Calculated properties

| compound | symmetry | system | experiment | theory | remark | result |
|---|---|---|---|---|---|---|
| AlPS2Se2 | C2 | - | - | DD-RSH-CAM | - | calculated direct band gap 3.359 eV |
| Al$_2$S$_3$ | C2/m | under biaxial strain of -1% in the (001) plane | unstrained Al2S3 (α, P61): band gap = 4.1 eV (300 K) | rVV10 | - | calculated direct band gap 2.157 eV |
| Fr$_2$AgCl$_5$ | P4/mmm | - | - | HSE06 | doubtful: it relaxed to a cell whose proportions differ from the given one's by over 8% | calculated direct band gap 0.686 eV; G$_{Hill}$ 4.24 GPa; Young's modulus (Voigt–Reuss–Hill average) 11.10 GPa; elastic stiffness constant C$_{11}$ 20.97 GPa; elastic stiffness constant C$_{12}$ 2.18 GPa; elastic stiffness constant C$_{13}$ 4.29 GPa |
| Al3InAs4 | P-43m | at 3 GPa | - | r2SCAN0 | - | calculated direct band gap 2.996 eV |
| ordered AlP$_{0.4}$As$_{0.4}$Sb$_{0.2}$ | I$\bar{4}$m2 | - | - | LDA | - | calculated direct band gap 0.893 eV |
| Pb2O3 | P21/c | - | - | DD-RSH-CAM | - | calculated direct band gap 2.596 eV |
| ordered Sn$_{0.75}$Ge$_{0.25}$O$_2$ | P$\bar{4}$m2 | under biaxial strain of +1% in the (110) plane | - | HSE06 | - | calculated direct band gap 3.287 eV |
| BaAl$_2$S$_4$ | I422 | - | BaAl2S4 (cubic, Pa-3): band gap = 4.1 eV | HSE06 | - | calculated direct band gap 4.932 eV |
| KAlS$_2$ | I$\bar{4}$m2 | - | - | HSE06 | - | calculated direct band gap 4.001 eV |
| RbO$_2$Cl | Cmcm | - | - | LDA | - | calculated direct band gap 2.812 eV |
| Cu$_2$HgSiS$_4$ | Pc | +3% shear deformation between [001] and [010] | - | HSE06 | - | calculated direct band gap 1.950 eV; total energy per atom referenced to zero strain 1.492 meV atom⁻¹; shearing stress (τ) 0.813 GPa |
| ordered Si$_{0.25}$Ge$_{0.75}$ | Cmcm | - | - | PBEsol | - | calculated direct band gap 0.277 eV |